Q: What does PBE+D3(BJ) give for HfSnSe4 (P2/m)?
A: The length of lattice vector a is 6.012 Å, the cell parameter along the b axis is 3.752 Å, the c is 6.690 Å, the density is 6.749 g/cc, the mean NN distance is 2.686 Å and the β angle of the conventional unit cell is 91.52 deg.

Q: What does GGA-PBEsol give for Sr<sub>2</sub>TiZrO<sub>6</sub> (P4/mcc, No. 124) (remark: doubtful)?
A: The electron effective mass m* is 0.79 m0.

Q: What does r²SCAN give for In<sub>3</sub>P<sub>2</sub>As (P3m1, No. 156)?
A: The V/N is 27 A^3/atom.

Q: What does LDA give for a neutral N interstitial in GaN (P63mc) (under +3.6% of biaxial strain in the (0001) plane, 36-atom cell)?
A: The total magnetization of the cell is 1 Bohr magnetons and the highest spin moment of any atom is 0.372 Bohr magnetons.

Q: What does GGA-PBE give for CoAl4 (R-3m)?
A: The length of lattice vector a is 2.809 Å, the c is 32.52 Å, the density is 3.740 g/cc, the mean NN distance is 2.595 Å and the minimum nearest-neighbour distance is 2.453 Å.

Task: estimate the LAK result for Bi<sub>Si</sub> (next to 4 Si) in Sn<sub>2</sub>GeSi<sub>5</sub> (R3m, No. 160) (1 in every 20 substituted) (remark: doubtful: it includes the strain energy of another functional's geometry).
Answer: ΔE<sub>sub</sub> 1.4 eV

Q: What does GGA-PBE give for the Li<sub>2</sub>ClF (110) surface (P4/mmm, No. 123) (4.8-Å-thick slab) (remark: doubtful: the cells may differ in a second way, such as a distortion that only some of them made, so their differences needn't come from the stated change)?
A: The calculated lowest direct band-gap energy E<sub>dir</sub> is 6.328 eV.

Task: estimate the GGA-PBEsol result for the (11-20) surface of Pb5SeTe4 (R-3m) (9.0 Å film).
Answer: surface energy γ 0.3 J m-2

Task: estimate the GGA-PBE result for neutral V<sub>Bi</sub> in YbMg<sub>2</sub>Bi<sub>2</sub> (P-3m1, No. 164) (biaxial ε<sub>∥</sub> = -1.2% on (0001), 30 atoms/cell).
Answer: average outward relaxation of the first-neighbor shell around the defect -0.132 Å and maximum change in position of a host atom 0.423 Å

Task: estimate the GGA-PBE result for NiCuAl<sub>2</sub> (Imm2, No. 44) (remark: doubtful: it includes the strain energy of another functional's geometry).
Answer: enthalpy of formation -0.3 eV atom⁻¹

Q: What does PET-OMAD-S (machine-learned potential) give for the (001) surface of periclase (MgO) (12.7-Å-thick slab)?
A: The surface energy γ is 1.0 J m-2.
Experiment gives the (001) surface of MgO (Fm-3m) a surface energy of 1.2 J/m² ((001) face, extrapolated to 0 K, cleavage or contact angle).

Task: estimate the RPBE result for neutral V<sub>Ru</sub> in Ru (Fm-3m, No. 225) (27-atom simulation cell).
Answer: DOS near E<sub>F</sub> (about ±0.4 eV) 1.097 states/eV per atom